Computed values

Formula & System & Theory & Remark & Reaction energy per additional molecule as coverage goes from 2.80 to 3.20 nm⁻² (negative if favourable) [eV] & Reaction energy per additional molecule as coverage goes from 3.20 to 3.74 nm⁻² (negative if favourable) [eV] \\
\hline
adsorbate-free TiN(100) & ordered monolayer of the thiol C6HF5S (R-SH → RS* + ½ H2, R = pentafluorophenyl) & r²SCAN+rVV10 on rev-vdW-DF2 geometries & not checked against measurements; a small difference, which magnifies errors & -1.5 & -1.9 \\